a-InGaZnO4 functionalized with OH at 6.9 groups/nm², surface Zn atom (bonded to 4 O; 2.5 Å below the adsorbate-free surface's top heavy atom) beside intact adsorbed InCl3, 0.86 nm⁻² coverage by r2SCAN ΔSCF on r2SCAN+rVV10 geometries (remark: its lab check passed, but had no case like this; one small patch, and a learned potential made the glass; the surface is metastable, as it has a lower form; partly dissociated, with a bond stretched by over 18%; a bond of the surface opens) → Zn 2p3/2 core-level shift with respect to the substrate line 0.18 eV, initial-state contribution to the Zn 2p3/2 core-level shift relative to the substrate peak 0.05 eV, final-state term of ΔEB(Zn 2p3/2) relative to the substrate peak 0.13 eV
hydroxylated wurtzite ZnO(0001), with 5.6 bridging OH per nm², Zn atom (in C2H5O3Zn; bonded to O, and to 2 O of the surface) of the adsorbed product of the step O-ZnEt* + O3 → O-Zn(OOOEt)* (earlier: ZnEt2 binds at O-H and loses Et as C2H6), coverage 0.92 per nm² by r2SCAN ΔSCF on r2SCAN+rVV10 geometries (remark: not checked against measurements; the slab has an unscreened polarization field; the product may have lower forms) → core-level Zn 2p3/2 binding-energy shift (relative to Zn bonded to 2 C in gaseous ZnEt2) -3.46 eV, initial-state part of the Zn 2p3/2 shift (relative to Zn bonded to 2 C in gaseous ZnEt2) -2.55 eV, final-state (screening) part of the Zn 2p3/2 shift (relative to Zn bonded to 2 C in gaseous ZnEt2) -0.91 eV